DFT results

## interstitial C near SiO₂ on the (0001) and (000-1) faces of 4H-SiC, SiO₂/4H-SiC interface #2 (C-face, (000-1)), 4.5 Å on the amorphous SiO₂ side, neighbours 1 O + 1 Si for q = +2 and 1 O + 2 Si for q = -2
DFT-r2SCAN results
remark: one site in one model; one charge is only metastable; includes a wider rearrangement of the stack; its rebonding leaves an atom further out short of a bond; involves a charge that breaks a bond of the interface's own; not converged with the cell's size; the same calculation in HSE06 missed its lab check
-1/-2 trap level above the valence band edge of 4H-SiC: 3.32 eV